Calculated properties

Within scalar-relativistic r2SCAN, an isolated pair of neutral As and Nb atoms (lowest electronic state found) is found to have an energy difference ΔE between the second-lowest and lowest electronic configurations found at a separation of 2.2 Å of 0.70 eV.